Calculated properties

At the r2SCAN+rVV10 level, a free-standing (011) slab of nonpolar orthorhombic (Pbcn) Hf0.5Zr0.5O2 with 12 cation layers (indexed on a 4.9 × 5.7 × 5.2 Å cell, Hf and Zr in alternate planes, bare) (remark: not checked against measurements) shows a mean bond length of O bound to 2 cations (at the face with the higher vacuum level) of 1.98 Å, a mean Bader charge of O bound to 2 cations (at the face with the higher vacuum level) of -1.25 e, a mean bond length of O bound to 3 cations (at the face with the higher vacuum level) of 2.07 Å and a mean Bader charge of O bound to 3 cations (at the face with the higher vacuum level) of -1.32 e.
At the r2SCAN+rVV10 level, a freestanding (010)-oriented monoclinic HfO2 (P21/c) thin film with a thickness of 7 cation layers (bare) (remark: not checked against measurements) shows a mean bond length of O bound to 2 cations (at the surface) of 1.98 Å, a mean Bader charge of O bound to 2 cations (at the surface) of -1.24 e, a mean bond length of O bound to 4 cations (at the surface) of 2.21 Å and a mean Bader charge of O bound to 4 cations (at the surface) of -1.37 e.